First-principles data

Cs2RuOs(CN)6 (Fm-3m), (210) surface / r2SCAN+rVV10 (remark: may be polar) / surface energy: 1.0 J/m2
IrO2 (iridium dioxide) (Pa-3, No. 205), (100) facet / DFT (r2SCAN) / surface energy: 2.1 J/m2
W3Mo (Pm-3n, No. 223), (221) facet / DFT (r2SCAN) / surface energy: 3.7 J/m2
MgHf9Ga2Sb4 (I-42m, No. 121), (110) facet / r2SCAN+rVV10 / surface energy: 1.7 J/m2
AlGe3O8 (Cmmm, No. 65), (010) facet / r2SCAN+rVV10 / surface energy: 1.4 J/m2
Au3TaTe4 (P-43m, No. 215), (311) facet / r2SCAN+rVV10 / surface energy: 0.5 J/m2
Zn3BeS4 (P-43m, No. 215), (310) facet / DFT (r2SCAN) / surface energy: 0.8 J/m2
Cs2ZnSnS4 (C2/c, No. 15), (11-2) facet / r2SCAN+rVV10 / surface energy: 0.3 J/m2
Zr2Al5Si (P-4m2), (113) surface / DFT (r2SCAN) / surface energy: 1.7 J/m2
GeMo4Se8 (F-43m, No. 216), (100) facet / r2SCAN+rVV10 / surface energy: 0.6 J/m2
orthorhombic yttrium orthoaluminate, (001) facet / DFT (r2SCAN) / surface energy: 1.8 J/m2
SnGeSi2 (I-42d, No. 122), (211) facet / DFT (r2SCAN) (remark: may be polar) / surface energy: 1.2 J/m2
Be3SiP2Se2 (P-4m2), (113) surface / DFT (r2SCAN) / surface energy: 1.0 J/m2
CuBe2BS4 (Pmn2_1, No. 31), (010) facet / DFT (r2SCAN) / surface energy: 0.5 J/m2
LiMn3Ge2Te6 (C2/m, No. 12), (10-1) facet / DFT (r2SCAN) / surface energy: 0.3 J/m2
PbO (lead monoxide) (R3, No. 146), (11-20) facet / DFT (r2SCAN) / surface energy: 0.4 J/m2